Computed values

Formula, Space group, System, Method, Volume [Å³ per atom]
cubic YAl2, Fd-3m, P = 2 GPa, MACE-MPA-0 (machine-learned potential), 19.8